Simulation summary

stannite HgCu2SiTe4 (space group I-42m), -1% uniaxial strain along [100] | r2SCAN50 | computed direct band gap 2.993 eV
AlLaBaS4 (space group P21/m) | hybrid DFT (HSE06) | computed direct band gap 2.963 eV
C5H5Br2N (space group Pca21), at 4.5 GPa | DD-RSH-CAM | computed direct band gap 4.370 eV
Cu2ZnSiS2Se2 (space group Fmm2), at 4 GPa | hybrid DFT (HSE06) | computed direct band gap 2.206 eV | reciprocal of the direction-averaged inverse hole effective mass 0.467 mₑ
herzenbergite (SnS), -1.6% biaxial strain in the (001) plane | LC-ωPBE | computed direct band gap 5.891 eV [experiment: unstrained SnS (orthorhombic, Pnma): smallest direct gap 1.3 eV]
Al3GaInSb5 (space group Cm), +1.6% biaxial strain in the (001) plane | hybrid DFT (HSE06) | computed direct band gap 1.167 eV
ScBiS3 (space group P-1) | DFT (r2SCAN) | computed direct band gap 1.870 eV
VNO2F6 (space group Cmmm) | r2SCAN+rVV10 | computed direct band gap 3.610 eV
Hf3SSe3Te2 (space group Cm) | r2SCAN+rVV10 | computed direct band gap 0.310 eV
Sn3Pb4Se2Te5 (space group R3m), -2.25% biaxial strain in the (0001) plane | r2SCAN+rVV10 | computed direct band gap 0.488 eV
Al4PbBaS8 (space group P422), -3% biaxial strain in the (100) plane | hybrid DFT (HSE06) | computed direct band gap 4.254 eV | E(ε) − E(0) 13.49 meV atom⁻¹ | average in-plane stress (tensile positive) -2.971 GPa
SrBaGe2Se4 (space group P2/m) | TASK | computed direct band gap 2.029 eV
Cd2Sn5S7 (space group R3m) | hybrid DFT (HSE06) | computed direct band gap 0.828 eV
HgAgRbS2 (space group I-4m2) | SCAN0 | computed direct band gap 1.996 eV
Zn2Al2S2Se3 (space group P-3m1) | DD-RSH-CAM | computed direct band gap 2.102 eV
Ti2YLiO6 (space group R3) | PBEsol0 | computed direct band gap 5.593 eV